Computed values

- gaseous Zr(NMe2)(OH), name: (dimethylamido)(hydroxo)zirconium: ωB97M-V//ωB97X-D3(BJ) (remark: a ground state's spin is unsure; spin-contaminated) change in the cation's energy on relaxing from the neutral's geometry -0.28 eV, change in the anion's energy on relaxing from the neutral's geometry -0.15 eV
- subsurface interstitial O under the Al-terminated Al3Ta(110) surface, the most weakly bound atom of an adsorbed layer of 10.0 O atoms/nm² (7 per cell), with the others left on the surface, most stable site up to 2.15 Å deep: RPBE on rescaled rev-vdW-DF2 geometries (remark: the same calculation in rev-vdW-DF2 missed its lab check on pure metals; metastable, as a structure with another adatom moved lies over 1 eV lower; reference state: metastable, as a structure with one of the layer's atoms under the surface lies lower) energy relative to O on the surface 0.17 eV
- low-density non-crystalline InGaZnO$_4$ (mass density 5.24 g/cm³), Ga atom (bonded to 4 O; 3.37 Å from the defect) at an O vacancy holding one H (charge +1; as H on metal; the missing O was bonded to 2 In and 2 Zn; nearest metals In at 2.0 Å, Zn at 2.2 Å, In at 2.2 Å, Zn at 2.3 Å and Ga at 3.4 Å): LAK on r²SCAN geometries (remark: such values missed their lab check; a learned potential made the glass) quadrupole coupling C_Q of ⁷¹Ga 23.9 MHz
- SiH$_3$CH$_3$* ⟶ SiH$_2$CH$_3$* + H* at the Ni-terminated (100) facet of δ-phase Ni$_2$Si (lattice constants b < a < c): RPBE//rev-vdW-DF2 (remark: not checked against measurements) reaction energy (each species adsorbed separately) -0.39 eV
- InMe3 adsorbed on Si(111), with one Cl on each top Si atom, adsorbed without dissociation, 0.87/nm²: r²SCAN+rVV10 (remark: at best metastable, as a reacted form is lower in r2SCAN+rVV10) shortest nonbonded distance from adsorbate In to surface Cl 3.61 Å
- a 3-atom W cluster on monolayer MoS2, lowest form found, unreacted with the surface: DFT-PBEsol (remark: the same calculation in r2SCAN+rVV10 missed its lab check; rests on an intact structure that is metastable against reacting with the surface) binding energy per atom against isolated adatoms (positive if bound) 2.28 eV, energy per atom relative to the bulk metal 4.31 eV, binding energy per atom against free atoms (positive if bound) 4.83 eV
- reaction Al(C2H5)3* → Al(C2H5)2* + C2H5* on Al/Ni-terminated NiAl(110) precovered with 3.0 (Cp) per nm², cell cross-section 1.64 nm^2: rev-vdW-DF2 Al-C distance in the transition state (breaking bond) 2.71 Å, magnitude of the transition state's imaginary frequency (rigid slab) 120 cm-1, net Bader charge on the adsorbate in the transition state -0.20 e, zero-point correction to the forward barrier 0.03 eV
- fluorine-passivated wurtzite ZnO(10$\bar{1}$0) with 11.9 fluorine atoms per nm², reaction Zn(CO)2* + 2 F* → Zn vacancy + ZnF2(CO)2(g) at a top Zn atom (originally bonded to 4 F and 1 O), 1.34 nm^2 surface supercell: RPBE//r²SCAN+rVV10 (remark: not checked against measurements; a state may be metastable; the surface is metastable, as it has a lower form) desorption energy of the etch product 0.72 eV
- gas-phase dissociative ionization e⁻ + YH(NHMe)2 → Y(NHMe)2 + H⁺ + 2 e⁻: B2GP-PLYP-D3(BJ)//ωB97X-D3(BJ) (remark: not checked against measurements) thermochemical threshold energy at 0 K 16.51 eV
- clean TiN (100) facet, MoF6 adsorbed on a full inhibitor layer of aniline (bound by aniline → C6H6N* + ½ H2; 4.5 per nm²), simulation cell cross-section 1.78 nm²: r²SCAN+rVV10 (remark: it binds more strongly between the inhibitors; the adsorbed precursor is ionized, so this holds only at about one per cell) shortest distance from the molecule's F to an inhibitor's H 2.39 Å, height of the precursor's Mo above the undisturbed layer's top heavy atom 2.8 Å, net Bader charge of the adsorbed molecule -0.67 e
- ruthenium metal (P6$_3$/mmc, no. 194): RPBE on rescaled r²SCAN geometries bulk density of states at the Fermi level 0.845 states/(eV atom)
- zincblende ZnS(110) surface with one H$_2$S adsorbed per surface Zn atom and 1/3 of the molecules dissociated to SH + H, band of the S-H stretch of SH2 bonded to Zn (mixed with the S-H stretch of SH bonded to Zn; the highest in wavenumber of 6 such; one mode per cell), supercell cross-section 1.2 nm²: rev-vdW-DF2 mean length of the stretching bonds 1.360 Å